Calculated properties

ZrHfSeO5 in Pm, monoclinic was studied in optPBE-vdW, where its cell volume per atom equals 13.9 Å³ per atom. PbMg2Cl6 in P-31m, trigonal was studied in HSE06 hybrid DFT, where its B0 equals 37 GPa. Cu5MoNb6 in Immm, orthorhombic was studied in MACE-MPA-0 (machine-learned potential) (remark: doubtful: it relaxed to a cell whose proportions differ from the given one's by over 8%), where its cell volume per atom equals 15.5 Å³ per atom. TaNa3Se4 in I-42m, tetragonal was studied in SCAN+rVV10, where its theoretical energy band gap equals 2.57 eV. Within DFT (PBEsol), Cr2TiNbN4 in Cm is found to have a total magnetic moment per atom of 0.00 Bohr magnetons per atom. Within SOGGA, Fe6ReGe6 in P6/mmm, hexagonal (remark: doubtful: it includes the strain energy of another functional's geometry) is found to have a ΔEf of -0.09 eV/atom. Within vdW-DF2, W4CuAgGa2 in Pm is found to have a density of states N(E) averaged over approximately EF ± 0.2 eV of 0.473 states/eV per atom. PtCoO4 in I41md, tetragonal (NM calculation) was studied in r2SCAN meta-GGA, where its theoretical energy band gap equals 0.00 eV.